single N-for-S substitution in a freestanding 2H-MoS2 monolayer strained in plane to εxx = εyy = −2% by rev-vdW-DF2 (remark: a lower bound, as the guest's own compounds aren't counted; not checked against measurements) -> E^f(q = 0) at the Mo-rich limit, N chemical potential set by gaseous N2 0.39 eV, E^f(q = 0) at the S-rich limit, N chemical potential set by gaseous N2 1.70 eV
rhodium atom replacing tungsten in a free-standing 2H-WSe2 monolayer by rev-vdW-DF2 (remark: not checked against measurements) -> formation energy of the uncharged defect relative to face-centred cubic rhodium and body-centred cubic tungsten 2.78 eV